C14H30Cl2N4O8 (space group No. 1), pressure: 3 GPa / rVV10 / lowest optical phonon at the zone centre (negative if imaginary) 40.88 cm⁻¹
CoMo4Ti (space group No. 12) / EAM (force field) / lowest optical phonon at the zone centre (negative if imaginary) 128.0 cm⁻¹